Calculated properties

[transition-state theory on PBEsol] a single Mg adatom at a B step (with a triangular microfacet) of Ti(0001) (remark: the same calculation in r2SCAN+rVV10 missed its lab check on barriers; only a scale, as the barrier is under 3 kT): terrace diffusion hop rate per path at 25 °C = 1.6e+11 s⁻¹, terrace diffusion hop rate per path at 100 °C = 2.8e+11 s⁻¹, terrace diffusion hop rate per path at 250 °C = 5.4e+11 s⁻¹, terrace diffusion hop rate per path at 400 °C = 7.7e+11 s⁻¹
[transition-state theory on r²SCAN+rVV10] a single Ni adatom at an A step (with a square microfacet) of Cu(111) (remark: this method missed its lab check on barriers; only a scale, as the barrier is under 3 kT): terrace diffusion hop rate per path at 25 °C = 1.9e+11 s⁻¹, terrace diffusion hop rate per path at 100 °C = 3.1e+11 s⁻¹, terrace diffusion hop rate per path at 250 °C = 5.4e+11 s⁻¹, terrace diffusion hop rate per path at 400 °C = 7.3e+11 s⁻¹
[transition-state theory on PBEsol] Zr/Au(111) (single adatom, B step, triangular microfacet) (remark: the same calculation in r2SCAN+rVV10 missed its lab check on barriers; the prefactor is assumed, and may be tenfold off): terrace diffusion hop rate per path at 25 °C = 8.6e+10 s⁻¹, terrace diffusion hop rate per path at 100 °C = 2.5e+11 s⁻¹
[transition-state theory on r²SCAN+rVV10] single Zr adatom at an A step (with a square microfacet) of Al(111) (remark: this method missed its lab check on barriers; the adatom is metastable, as it's lower once it enters or rearranges the surface; only a scale, as the barrier is under 3 kT): terrace diffusion hop rate per path at 400 °C = 1.7e+11 s⁻¹
[transition-state theory on r²SCAN+rVV10 with RPBE's prefactor] single Rh adatom at an A step (with a square microfacet) of Ni(111) (remark: this method missed its lab check on barriers; only a scale, as the barrier is under 3 kT): terrace diffusion hop rate per path at 25 °C = 1.1e+12 s⁻¹, terrace diffusion hop rate per path at 100 °C = 1.2e+12 s⁻¹, terrace diffusion hop rate per path at 250 °C = 1.4e+12 s⁻¹, terrace diffusion hop rate per path at 400 °C = 1.5e+12 s⁻¹
[transition-state theory on RPBE with PBEsol's prefactor] Pd/Ru(0001) (single adatom, B step, triangular microfacet) (remark: the same calculation in r2SCAN+rVV10 missed its lab check on barriers; only a scale, as the barrier is under 3 kT): terrace diffusion hop rate per path at 400 °C = 1e+11 s⁻¹
[transition-state theory on PBEsol with r²SCAN+rVV10's prefactor] Ta/Os(0001) (single adatom, B step, triangular microfacet) (remark: the same calculation in r2SCAN+rVV10 missed its lab check on barriers): terrace diffusion hop rate per path at 25 °C = 55 s⁻¹, terrace diffusion hop rate per path at 100 °C = 7500 s⁻¹, terrace diffusion hop rate per path at 250 °C = 2e+06 s⁻¹, terrace diffusion hop rate per path at 400 °C = 4.5e+07 s⁻¹
[transition-state theory on r²SCAN+rVV10 with PBEsol's prefactor] Ir/Hf(0001) (single adatom, B step, triangular microfacet) (remark: this method missed its lab check on barriers; the adatom is metastable, as it's lower once it enters or rearranges the surface; the slab's magnetism may be an artefact): terrace diffusion hop rate per path at 25 °C = 6.2e+07 s⁻¹, terrace diffusion hop rate per path at 100 °C = 5.3e+08 s⁻¹, terrace diffusion hop rate per path at 250 °C = 6e+09 s⁻¹, terrace diffusion hop rate per path at 400 °C = 2.3e+10 s⁻¹